formula; symmetry; system; functional; remark; result
gas-phase proton-transfer reaction Pt(NH2)Cl(CO)2 + NH3 → Pt(NH2)2(CO)2 + HCl; -; -; ωB97X-D3(BJ); -; "Pt–Cl bond distance (reacting bond, first reactant) 2.30 Å; Mayer's bond order for the reacting platinum-chlorine bond in the first-listed reactant 0.78; q(Pt) (Hirshfeld, reactant 1) 0.34 e; H–N interatomic distance for the bond undergoing reaction in the second reactant 1.01 Å; second-reactant Mayer bond order for the H–N bond that undergoes reaction 1.00"
amorphous InGaZnO_x (In/Ga/Zn molar ratio 5/1/6); -; "In atom (bonded to 6 O; 3.93 Å from the defect) at an O vacancy holding one H (charge -1; as H on metal; the missing O was bonded to 2 In and 2 Zn; nearest metals Zn at 2.0 Å, In at 2.0 Å, Zn at 2.2 Å, In at 2.4 Å and Zn at 3.1 Å)"; r2SCAN meta-GGA; "not checked against measurements; a learned potential made the glass; it may ionize in a larger cell; metals trap two of the electrons, and in HSE06 such forms are almost never as stable as charge +1; without the cell's charged background, about 0.2 eV higher per unit of positive charge; with the core hole its sign may differ"; "initial-state contribution to the In 1s binding energy shift from the average over In atoms in the defect-free film -0.55 eV; initial-state In 1s core-level shift (CLS) from the same atom's binding energy in the pristine structure 0.01 eV"
the reaction Ni(CO)4* → Ni(CO)3* + CO* on Al/Ni-terminated NiAl(110) precovered with 12.8 Al per nm²; -; 0.94 nm² cell; harmonic transition-state theory on optB88-vdW//rev-vdW-DF2; "the same calculation in rev-vdW-DF2 missed its lab check on clean surfaces' barriers; the surface itself rearranges; the saddle has no imaginary mode on a rigid slab"; log10 kb (s⁻¹ per site, unit coverages) at 300 °C 5.2
SiHCl3* dissociation into SiHCl2* and Cl* on Si-terminated TaSi2(10-12) with 7.9 preadsorbed Br atoms per nm²; -; in-plane cell area 1.53 nm²; rev-vdW-DF2; "this method missed its lab check on clean surfaces' barriers; the surface itself rearranges; the layer has a lower arrangement that the search missed; the layer rearranges into a higher form than its reference, and a lower one may exist; may include a further rebuilding of the surface; only an estimate, as no saddle converged"; activation energy from the adsorbed reactant 2.47 eV
Mn at the coincidence interface of Ru(0001) with N-terminated WC-type TaN(0001); -; one solute atom per 1.01 nm², matched at 16:13 surface cells, rotated by 13.9°, TaN strained by 2.2% and 2.2%; RPBE; "the same calculation in r2SCAN missed its lab check; an idealized interface, with no sites tried inside the TaN; the fracture surfaces are metastable"; Rice-Wang change in cleavage work per impurity atom (negative when embrittling), impurity left on the TaN side of the cleaved interface -0.11 eV
Sc,V-codoped polar orthorhombic Hf0.5Zr0.5O2 (Pca2₁) with 9.38% Sc and 9.38% V on the cation sites; -; 0 GPa, Hf13Zr13Sc3V3O64 quasirandom supercell, single configuration, single domain, 1-axis on the long axis, 3-axis on the polarization vector as defined from cubic fluorite; r2SCAN+rVV10; "not checked against measurements; functionals disagree widely"; piezoelectric coefficient e33 -1.38 C/m²
additional tin atom in an a-C:H matrix with 36 atomic percent hydrogen; -; charge state +2, EF at midgap, averaged over the lowest-energy site of each cell; PBEsol on r2SCAN geometries; "not checked against measurements; the glass is a bond-switching model; charge or spin leaves the guest in some cells"; "E_sol vs. bulk Sn 4.74 eV; solution energy relative to an isolated Sn atom 1.18 eV"
AlN, layered hexagonal, buckling suppressed by constraint, cation-site dopants Zn (8.33%) and Ti (8.33%); -; -1% biaxial strain relative to the wurtzite phase's (0001) plane, one Al40Zn4Ti4N48 SQS cell; r2SCAN+rVV10; -; "mean qB(Al) 2.52 e; mean qB(Zn) 1.12 e; mean qB(Ti) 2.04 e; mean qB(N) -2.37 e"
fcc Cu bicrystal with substitutional S at its Σ5 (210)[001] symmetric tilt boundary; -; GB doped with 1 S per 0.14 nm², tension along z (GB normal) at 0 K, εxx = εyy = 0, 30-site bicrystal, min. width 3.6 Å, inter-GB distance 12 Å, εzz referred to the undoped bicrystal length, σzz > 0 for tension; r2SCAN meta-GGA; not fully relaxed; "normal stress under 14.25% tensile strain 7.1 GPa; normal stress under 15% tensile strain 6.8 GPa; normal stress under 23.25% tensile strain 9.6 GPa; normal stress under 24% tensile strain 6.6 GPa"
reconstruction of clean monoclinic HfO2(001) in which 2 Br were then put in place of O at 2.8 per nm²; -; recoil ejection of HfBr from the surface, collective outward-normal kick to HfBr, 3 Hf-O and 1 Hf-Br surface bonds, Hf 2.47 Å below the highest atom, 1.06 nm² cell, 0 K; r2SCAN meta-GGA; -; "mean d_Hf-O to the surface prior to the kick 1.99 Å; interatomic distance in the Hf–Br bond to the surface before momentum transfer 2.73 Å; initial Hf-Br bond length within the group 2.51 Å; pre-recoil total Bader charge of the fragment 1.84 e; Bader partial charge on the recoil hafnium atom before it is kicked 2.44 e; average QTAIM charge of the Br atoms directly bonded to it before the impulse -0.66 e"
a-InGaO (In:Ga = 3:1); -; "O atom (bonded to 2 In and 2 Ga; 2.52 Å from the defect) at an O vacancy holding one H (charge +1; as H on metal; the missing O was bonded to 3 In and 1 Ga; nearest metals In at 2.1 Å, Ga at 2.2 Å, In at 2.2 Å, In at 2.5 Å and In at 3.4 Å)"; r2SCAN meta-GGA; "not checked against measurements; a learned potential made the glass; without the cell's charged background, about 0.2 eV higher per unit of positive charge; with the core hole its sign may differ"; "initial-state contribution to the O 1s binding energy shift from the average over O atoms in the defect-free film 0.37 eV; initial-state O 1s core-level shift (CLS) from the same atom's binding energy in the pristine structure 0.45 eV"
exchange reaction SiCl2(CH2CH3)2(g) + Zn(C2H5)2(g) → SiCl(CH2CH3)3(g) + Zn(C2H5)Cl(g); -; -; ωB97X-D3(BJ); -; "entropy change of the reaction at 298 K and 1 bar -6.2 J/(mol K); zero-point energy correction to the reaction enthalpy 3.2 kJ mol⁻¹"
Ti2CN; I41/amd; Ge migration by the vacancy mechanism, an ordered alloy, on Ti's site, paired with a vacancy of Ti; r2SCAN meta-GGA; -; "QTAIM (Bader) net atomic charge of Ge at the saddle point 1.37 e; m_Ge at the TS 0 μ_B; relaxation volume at the saddle point 7.3 Å3; shortest Ge-C interatomic distance at the saddle point 1.92 Å; shortest Ge-N interatomic distance at the saddle point 2.03 Å; shortest Ge-Ti interatomic distance at the saddle point 2.44 Å"
gaseous SiCl2BrI; -; name: bromodichloroiodosilane; binary-encounter-Bethe (BEB) theory on G0W0 levels//ωB97X-D3(BJ); not checked against measurements; electron energy E_max at peak ionization cross section 62 eV
SiO2 on (001)-oriented Si0.5Ge0.5 strained to match the silicon lattice; -; "O vacancy (charge 0; 2.7 Å into the amorphous SiO2 from the interface; nearest its centre are Si at 1.2 Å, Si at 1.5 Å and O at 2.1 Å) in a stack"; PBEsol on HSE06 geometries; "atoms' shifts narrowly missed their lab check; one small model of the interface; the alloy is an ordered stand-in"; "initial-state Si 2p BE with the defect minus that without it, for one atom 1.2 Å from the defect center -0.13 eV; initial-state Si 2p BE with the defect minus that without it, for one atom 1.5 Å from the defect center -0.18 eV; initial-state O 1s BE with the defect minus that without it, for one atom 2.1 Å from the defect center 0.05 eV; defect-induced O 1s core-level binding energy shift (initial-state approximation, single atom at 2.4 Å from the defect centre, lower-valued of 2 groups there) 0.04 eV; defect-induced ΔEB(O 1s) (initial state, one atom 2.4 Å from the defect center, higher of 2 distinct values there) 0.10 eV; defect-induced O 1s core-level binding energy shift (initial-state approximation, single atom at 2.5 Å from the defect centre, lower-valued of 2 groups there) -0.05 eV"
reaction of adsorbed CH3OH with adsorbed Cl to give adsorbed CH3O and adsorbed HCl on Rh(211) pre-covered with 5.6 Cl atoms per nm²; -; in-plane cell area 1.07 nm²; harmonic transition-state theory on rev-vdW-DF2; this method missed its lab check on clean surfaces' barriers; "lg(kf/s⁻¹) at 200 °C, site-normalised, unit coverages 2.5; lg(kf/s⁻¹) at 300 °C, site-normalised, unit coverages 4.3; lg(kf/s⁻¹) at 400 °C, site-normalised, unit coverages 5.5; log10 kb (s⁻¹ per site, unit coverages) at 300 °C 11.3"
ordered Hf0.5Zr0.5O2; P21; Cr(i), ordered alloy; DD-RSH-CAM; "a lower state may be missing; less sure for a partly filled d or f shell; this method missed its lab check"; "transition level (+3/+4) above Ev 0.83 eV; transition level (+3/+4) below Ec 5.89 eV; triple donor level (+2/+3) above Ev 4.51 eV; triple donor level (+2/+3) below Ec 2.21 eV; double donor level (+1/+2) above Ev 5.03 eV; double donor level (+1/+2) below Ec 1.69 eV"
monoclinic ZrO2; P21/c; Si(Zr)–F(i) center, charge -1, C1 symmetry, local vibrational mode: the 3rd highest of 4; PBEsol at r2SCAN's lattice; its lab check passed, but had no case like this; harmonic wavenumber 937 cm^-1
amorphous InGaZnO4 slab bearing 6.9 OH per square nanometer of surface; -; "band of the umbrella of CH3 bonded to N (mixed with the antisymmetric deformation of CH3 bonded to Si; 2 modes per cell) at the reacting site before the step O-H* + O-SiMe2(NMe2)* → (O)2SiMe2* + HNMe2 (earlier: SiMe2(NMe2)2 binds at O-H and loses NMe2 as HNMe2), in-plane cell area of 1.2 nm²"; rev-vdW-DF2; "not checked against measurements; one small patch, and a learned potential made the glass"; infrared band strength per cell for out-of-plane polarisation 1.7 km/mol
hexagonal GeO2; -; Al(Ge)–F(O) center, global-minimum configuration found for each charge state; DD-r2SCAN; "the supercell may bias an open shell's anisotropy; not checked against measurements"; "dΔE_f/dε for (001) in-plane biaxial strain (positive in tension), q = +1, εF = 0 at the VBM -3 meV/%; strain derivative of the defect formation energy for uniaxial stress along [100] (tensile strain positive), charge state +1, EF at the VBM, minimum over defect orientations -4 meV/%; maximum strain derivative of the defect formation energy over orientations, uniaxial tension along [100], charge state +1, Fermi level at the VBM 1 meV/%"
one adsorbed Hf atom on an Ta(100) substrate; -; -; transition-state theory on PBEsol with r2SCAN+rVV10's prefactor; the same calculation in r2SCAN+rVV10 missed its lab check on barriers; "surface-diffusion hop rate per path, lowest-barrier direction, 25 °C 1600 s⁻¹; surface-diffusion hop rate per path, lowest-barrier direction, 100 °C 100000 s⁻¹; surface-diffusion hop rate per path, lowest-barrier direction, 250 °C 1.1e+07 s⁻¹; surface-diffusion hop rate per path, lowest-barrier direction, 400 °C 1.6e+08 s⁻¹"
non-crystalline MgAl2O4; -; one N2 molecule, lowest-energy interstitial site of one cell, centre 2.54 Å from the nearest pristine host atom, shortest contact with the host N···Mg 2.45 Å, static configuration; r2SCAN+rVV10; a learned potential made the glass; "highest harmonic vibrational wavenumber of the guest in the rigid glass 2480 cm^-1; rigid-host harmonic frequency ω of guest mode 2 (in descending order of frequency) 280 cm^-1; harmonic wavenumber ν̃ of the 3rd highest guest mode in a rigid glass matrix 260 cm^-1; 4th highest harmonic frequency of the guest (host atoms fixed) 240 cm^-1; 5th highest harmonic frequency of the guest (host atoms fixed) 190 cm^-1; 6th highest harmonic frequency of the guest (host atoms fixed) 180 cm^-1"
a-SiO2/a-InGaZnO4 stack (model 2); -; "In atom (bonded to 4 O at 2.03 to 2.22 Å; 2.9 Å from the defect's centre; 5.7 Å into the amorphous InGaZnO4 from the other interface) at an O vacancy with added Cl (charge +1; 6.4 Å into the amorphous InGaZnO4 from the interface) in a stack"; r2SCAN ΔSCF on HSE06 geometries; "atoms' shifts narrowly missed their lab check; one small model of the interface; includes a wider rearrangement of the stack"; indium 3d binding energy minus its average over the interior of the amorphous InGaZnO4 lacking the defect 0.27 eV
Ir(111) surface with a quarter monolayer of fcc-hollow O ((2×2) ordered) after taking up 15.7 F per nm²; -; removal of one surface atom as IrF4(g), surface area of 1.02 nm² per cell; RPBE//r2SCAN+rVV10; "not checked against measurements; a rebuilt layer, which a real surface needn't reach; an upper bound"; ΔE_removal at the most favorable site found, with any ligands drawn from the surface 1.81 eV